Calculated properties

formula	case	theory	remark	result
cyclo[C(CH3)CH2CH2CH2CH2] adsorbed on Ir(100)	-	rev-vdW-DF2	-	shortest bond from adsorbate C to surface Ir 2.15 Å; shortest bond from adsorbate H to surface Ir 1.97 Å; longest C-C bond length within the adsorbate 1.55 Å; longest C-H bond length within the adsorbate 1.16 Å
Al(CH3)3 adsorbed on (110)-oriented, Al/Ir-terminated IrAl after prior adsorption of 7.8 Cl atoms per nm²	periodic surface cell of 1.02 square nanometres	rev-vdW-DF2	the layer rearranges into a higher form than its reference, and a lower one may exist; it may split as it lands	shortest bond from adsorbate C to surface Ir 2.17 Å; longest Al-C bond length within the adsorbate 2.41 Å